DFT results

GGA-PBEsol predicts that ScAl3Se4Te2 (C2) (remark: doubtful: the cell and its end members may not have kept one structure) has an energy of mixing ΔE_mix (reference states: Sc2Se2Te and Al2Se2Te, both in space group Immm) of 18.90 meV per atom.